Calculations on CmAlH6 (R-3m) with r2SCAN yield a net magnetic moment of 0.00 μB per formula unit.
Calculations on Cs2InCmI6 (Fm-3m) with r2SCAN+rVV10 yield a net magnetic moment of 7 μB per formula unit and a magnetization of 0.16 T.